CrRh4AgGa2 [No. 123] by r2SCAN → shortest Cr–Rh bond length 2.58 Å, shortest Rh–Ga bond length 2.58 Å, shortest Rh–Ag bond length 2.69 Å
Sc6Bi2Sb3Te [No. 12] by r2SCAN+rVV10 → shortest Sc–Sb bond length 2.91 Å, shortest Sc–Bi bond length 2.97 Å, shortest Sc–Te bond length 2.99 Å